Calculated properties

r2SCAN+rVV10 predicts that the band of the Si-O stretch of OH bonded to Si (mixed with the bend of OH bonded to Si; motion of the slab's own bonds; the higher in wavenumber of 2 such; one mode per cell) at the reacting site before the step O-H* + SiMe3(NEt2) → O-SiMe2(NEt2)* + CH4 on amorphous SiO2 with 4.1 OH/nm² (1.5 nm² cell) (remark: not checked against measurements; one small patch, and a learned potential made the glass) has a surface-normal component of the infrared intensity per cell of 1.9 km/mol. rev-vdW-DF2 predicts that the band of the antisymmetric Ru-C stretch of C bonded to O and Ru (mixed with the skeletal bend at C bonded to three C and Ru; one mode per cell) at the reacting site after the step Ru(dmbd)(CO)3 → Ru(dmbd)(CO)2* + CO (dmbd = 2,3-dimethylbutadiene) on β-Si3N4(0001) with NH2 and NH coverages of 6.0 and 6.0 nm⁻² (1.5 nm² cell) (remark: not checked against measurements; the product may have lower forms; less sure, as it couples to atoms that were held) has a surface-normal component of the infrared intensity per cell of 0.4 km/mol. GGA-PBEsol predicts that the band of the antisymmetric deformation of CH3 bonded to Si (6 modes per cell) at the reacting site after the step Si-H* + SiMe3Cl → Si-SiMe3* + HCl on Si(100)-(2×1) with the dangling bond of each dimer atom saturated by H (1.2 nm² cell) (remark: not checked against measurements; the product may have lower forms) has a surface-normal component of the infrared intensity per cell of 4.6 km/mol. GGA-PBEsol predicts that the band of the wag of NH2 bonded to two Hf (mixed with the Mo-O stretch of O bonded to Hf and Mo; one mode per cell) at the reacting site after the step N-H* + MoO2Cl2 → N-MoO2Cl* + HCl on aminated monoclinic HfO2(001) covered with bridging NH2 (3.8 per nm²) and bridging OH (3.8 per nm²) (1.1 nm² cell) (remark: not checked against measurements; the product may have lower forms; rough, from few k-points) has a per-cell infrared absorption intensity summed over x and y in the surface plane of 390 km/mol. r2SCAN+rVV10 gives the band of the Mo-O stretch of O bonded to Ga and Mo (the lower in wavenumber of 2 such; one mode per cell) at the reacting site after the step O-MoO2Cl* + H2O → O-MoO2(OH)* + HCl (earlier: MoO2Cl2 binds at O-H and loses Cl as HCl) on amorphous InGaZnO4 with 6.9 OH/nm² (1.2 nm² cell) (remark: not checked against measurements; one small patch, and a learned potential made the glass; the product may have lower forms) a surface-normal component of the infrared intensity per cell of 0.0 km/mol.